Calculated properties

According to DFT (r2SCAN), an O atom (bonded to 1 In, 2 Ga and 1 Zn; 2.89 Å from the defect) at an O vacancy (charge +2; the missing O was bonded to 1 In, 1 Ga and 1 Zn; nearest metals In at 1.9 Å, Zn at 2.0 Å, Ga at 2.5 Å, Ga at 3.1 Å and Ga at 3.3 Å) in amorphous InGaZnO4 quenched at 270 K/ps (remark: such values missed their lab check; a learned potential made the glass) has a C_Q (e²qQ/h) of ¹⁷O of 1.47 MHz and an electric field gradient asymmetry parameter of 0.56.

At the LAK on r²SCAN geometries level, an O atom (bonded to 1 In and 2 Ga at 1.85 to 2.13 Å) (the highest in coupling of 3 such) in amorphous In-Ga mixed oxide with a molar In-to-Ga ratio of 1:5 (quenched structure 2, no defects) (remark: such values missed their lab check; a learned potential made the glass) shows a C_Q (e²qQ/h) of ¹⁷O of 5.49 MHz.

According to LAK on r²SCAN geometries, an O atom (bonded to 1 In, 1 Ga and 1 Zn; to 1 In and 2 Ga without the defect; 2.32 Å from the defect) at an O vacancy (charge +2; the missing O was bonded to 2 In, 1 Ga and 1 Zn; nearest metals Zn at 2.1 Å, In at 2.5 Å, In at 2.5 Å, Ga at 2.7 Å and In at 3.5 Å) in amorphous In-Ga-Zn-O (In:Ga:Zn = 3:1:1) (remark: such values missed their lab check; a learned potential made the glass; includes a lasting rearrangement of the glass) has a C_Q (e²qQ/h) of ¹⁷O of 4.38 MHz.

At the LAK on r²SCAN geometries level, an O atom (bonded to 4 In at 2.16 to 2.29 Å) in amorphous In-Ga-Zn-O (In:Ga:Zn = 10:1:1) (quenched structure 3, no defects) (remark: such values missed their lab check; a learned potential made the glass) shows a C_Q (e²qQ/h) of ¹⁷O of -2.26 MHz.

At the DFT (r2SCAN) level, an O atom (bonded to 3 In and 1 Zn; 3.48 Å from the defect) at an O vacancy holding one H (charge +1; as H on metal; the missing O was bonded to 2 In and 1 Zn; nearest metals In at 2.1 Å, In at 2.1 Å, Zn at 2.2 Å, In at 3.2 Å and Zn at 3.2 Å) in amorphous In-Ga-Zn-O (In:Ga:Zn = 5:1:3) (remark: such values missed their lab check; a learned potential made the glass) shows a C_Q (e²qQ/h) of ¹⁷O of -1.01 MHz and an electric field gradient asymmetry parameter of 0.11.

According to DFT (r2SCAN), an O atom (bonded to 2 Ga and 1 Zn at 1.84 to 2.00 Å) in amorphous In-Ga-Zn-O (In:Ga:Zn = 2:2:1) (quenched structure 3, no defects) (remark: such values missed their lab check; a learned potential made the glass) has a C_Q (e²qQ/h) of ¹⁷O of 4.17 MHz and an electric field gradient asymmetry parameter of 0.42.

According to DFT (r2SCAN), an O atom (bonded to 2 Ga and 2 Zn at 1.81 to 2.14 Å) in amorphous In-Ga-Zn-O (In:Ga:Zn = 1:4:1) (quenched structure 1, no defects) (remark: such values missed their lab check; a learned potential made the glass) has a C_Q (e²qQ/h) of ¹⁷O of 2.18 MHz and an electric field gradient asymmetry parameter of 0.41.

According to HSE06 on r²SCAN geometries, an O atom (bonded to 2 In and 2 Zn; 3.65 Å from the defect) at an O vacancy holding two H (charge +2; as one H on metal and a hydroxyl; the missing O was bonded to 2 In and 2 Ga; nearest metals Ga at 1.8 Å, Ga at 2.2 Å, In at 2.4 Å, In at 2.5 Å and Zn at 3.5 Å) in amorphous In-Ga-Zn-O (In:Ga:Zn = 4:2:3) (remark: such values missed their lab check; a learned potential made the glass) has a C_Q (e²qQ/h) of ¹⁷O of -1.97 MHz.

According to r²SCAN with semicore states, an O atom (bonded to 2 In and 2 Zn at 1.91 to 2.33 Å) in amorphous In-Zn mixed oxide with a molar In-to-Zn ratio of 1:3 (quenched structure 3, no defects) (remark: such values missed their lab check; a learned potential made the glass) has a C_Q (e²qQ/h) of ¹⁷O of -2.69 MHz.

According to LAK on r²SCAN geometries, an O atom (bonded to 3 Ga; 3.06 Å from the defect) at an O vacancy (charge 0; the missing O was bonded to 3 Ga; nearest metals Ga at 1.4 Å, Ga at 1.6 Å, Ga at 2.3 Å, Zn at 3.2 Å and Ga at 3.3 Å) in amorphous Ga-Zn mixed oxide with a molar Ga-to-Zn ratio of 2:1 (remark: such values missed their lab check; a learned potential made the glass) has a C_Q (e²qQ/h) of ¹⁷O of 6.11 MHz.

According to LAK on r²SCAN geometries, an O atom (bonded to 3 Ga; 3.25 Å from the defect) at interstitial H (charge +1; as a hydroxyl; nearest metals Ga at 2.4 Å, Ga at 2.6 Å, Ga at 2.6 Å, Ga at 2.8 Å and Ga at 3.4 Å) in amorphous Ga-Zn mixed oxide with a molar Ga-to-Zn ratio of 5:1 (remark: such values missed their lab check; a learned potential made the glass; includes a lasting rearrangement of the glass) has a C_Q (e²qQ/h) of ¹⁷O of 3.96 MHz.

At the HSE06 on r²SCAN geometries level, an O atom (neighbours Zn at 1.90 Å (which has 3 O), Zn at 1.98 Å (4 O), Zn at 1.98 Å (4 O), Zn at 2.07 Å (4 O); 2.48 Å from the defect) at an O vacancy holding one H (charge +1; as H on metal; the missing O was bonded to 1 In, 1 Ga and 2 Zn; nearest metals Ga at 1.7 Å, Zn at 2.1 Å, Zn at 2.3 Å, In at 2.8 Å and Ga at 3.5 Å) in amorphous In-Ga-Zn oxide (In:Ga:Zn = 1:3:2) (remark: such values missed their lab check; a learned potential made the glass) shows a C_Q (e²qQ/h) of ¹⁷O of 3.20 MHz and an electric field gradient asymmetry parameter of 0.34.

According to DFT (r2SCAN), an O atom (bonded to 4 In; 3.03 Å from the defect) at an O vacancy (charge 0; the missing O was bonded to 3 In and 1 Ga; nearest metals Ga at 1.8 Å, In at 1.8 Å, In at 2.2 Å, In at 2.5 Å and Ga at 3.3 Å) in amorphous In-Ga oxide (In:Ga = 1:1) (remark: such values missed their lab check; a learned potential made the glass) has a C_Q (e²qQ/h) of ¹⁷O of 4.70 MHz and an electric field gradient asymmetry parameter of 0.19.

At the DFT (r2SCAN) level, an O atom (bonded to 3 Ga; 2.94 Å from the defect) at an O vacancy holding one H (charge -1; as H on metal; the missing O was bonded to 3 Ga; nearest metals Ga at 1.3 Å, Ga at 1.8 Å, Ga at 2.5 Å, Ga at 3.0 Å and Ga at 3.1 Å) in amorphous Ga2O3 (a-Ga2O3) (remark: such values missed their lab check; a learned potential made the glass; metals trap two of the electrons, and in HSE06 such forms are almost never as stable as charge +1) shows a C_Q (e²qQ/h) of ¹⁷O of 5.08 MHz and an electric field gradient asymmetry parameter of 0.45.

According to HSE06 on r²SCAN geometries, an O atom (bonded to 1 In and 3 Zn; 2.51 Å from the defect) at an O vacancy holding one H (charge -1; as H on metal; the missing O was bonded to 2 In and 2 Zn; nearest metals In at 1.6 Å, In at 1.9 Å, In at 2.5 Å, Zn at 2.5 Å and Zn at 2.8 Å) in amorphous In-Ga-Zn-O (In:Ga:Zn = 5:1:6) (remark: such values missed their lab check; a learned potential made the glass; it may ionize in a larger cell; metals trap two of the electrons, and in HSE06 such forms are almost never as stable as charge +1; includes a lasting rearrangement of the glass) has a C_Q (e²qQ/h) of ¹⁷O of 2.42 MHz.

At the DFT (r2SCAN) level, an O atom (bonded to 2 Ga and 1 Zn; 3.23 Å from the defect) at an O vacancy (charge +2; the missing O was bonded to 2 Ga and 1 Zn; nearest metals Ga at 2.1 Å, Zn at 2.4 Å, Zn at 3.1 Å, Ga at 3.2 Å and Zn at 3.5 Å) in amorphous In-Ga-Zn-O (In:Ga:Zn = 1:1:2) (remark: such values missed their lab check; a learned potential made the glass) shows a C_Q (e²qQ/h) of ¹⁷O of 5.43 MHz and an electric field gradient asymmetry parameter of 0.13.